Simulation summary

HSE06 (on a learned potential's structures, which DFT didn't relax again where its forces were small, with any size correction from that potential's own relaxations, and in HSE06's lattice) predicts that Al2MoO6 (P42/mnm) has an E$_m$(V_O) for 3D percolation (HSE06) of 1.63 eV.
a search for hops corrected in HSE06 (with a learned potential, which alone relaxed some or all structures) predicts that MgMo2O4 (Fd-3m) (remark: here with no correction for the supercell's size) has an E$_m$(V_O) for 3D percolation (HSE06) of 1.70 eV.
a search for hops corrected in HSE06 (with a learned potential, which alone relaxed some or all structures) gives anatase TiO$_2$ (ion: O, by: vacancy, directions: 3) an E$_m$(V_O) for 3D percolation (HSE06) of 1.62 eV.
a search for hops corrected in HSE06 (with a learned potential, which alone relaxed some or all structures) predicts that barium hafnium oxide (Ba$_2$Hf$_7$O$_{16}$) (R$\bar{3}$) has an E$_m$(V_O) for 3D percolation (HSE06) of 2.71 eV.
HSE06 (on a learned potential's structures, which DFT didn't relax again where its forces were small, with any size correction from that potential's own relaxations, and in HSE06's lattice) gives strontium nickel molybdenum oxide (Sr$_2$NiMoO$_6$) (C2/m) (ion: O, by: vacancy, directions: 3) (remark: here with no correction for the supercell's size) an E$_m$(V_O) for 3D percolation (HSE06) of 1.41 eV.